Simulation summary

When a 2D sheet of NbSeI$_2$ is calculated with HSE06, the calculated minimum direct energy gap is 1.420 eV. When cubic CsO$_4$Cl [F-43m] is calculated with HSE06, the calculated minimum direct energy gap is 7.095 eV. When cubic BaTiO3 [Pm-3m] (+1.5% uniaxial strain along [111]) is calculated with r²SCAN, the calculated minimum direct energy gap is 2.211 eV. As measured, unstrained BaTiO3 (Pm-3m) has a band gap of 3.41 eV (thermal gap from high-temperature equilibrium conductivity (above 600 C), conductivity minimum vs PO2). We ran GW (G0W0@PBE) on orthorhombic caustic soda and found that its calculated minimum direct energy gap is 5.879 eV.